First-principles data

[r2SCAN+rVV10] initially bare rutile TiO2(110), after replacing 3.5 O per nm² by S, surface area of 1.15 nm² per cell (remark: from a provisional projection; sensitive to the slab's thickness): ICOHP(S-Ti), mean for added S bonded to 3 Ti = -3.13 eV, ICOBI_avg (S–Ti) for added S with 3 S–Ti bonds = 0.66